Computed values

compound; space group; case; theory; remark; result
In4Pd2Rh; I4/mmm; neutral Rh-on-Pd antisite (RhPd), supercell of 28 atoms; GGA-PBEsol; -; average DOS within approximately ±0.4 eV of the Fermi level 0.481 states/eV per atom
Al4Au3Ca2Si2 (110) surface; Cmmm; 4.1 Å thin film; vdW-DF-cx; doubtful: it includes the strain energy of another functional's geometry; surface energy σ 1.40 J/m2
δ-Ni2Al3; -; Pd dopant on an Al site (PdAl) (6-fold site), site fraction 1/18; r²SCAN+rVV10; -; average DOS within approximately ±0.4 eV of the Fermi level 0.355 states/eV per atom
Zn3Pd2Sr2; C2/m; -; r²SCAN; -; "a 10.99 Å; b lattice parameter 4.121 Å; c-axis lattice parameter 7.553 Å"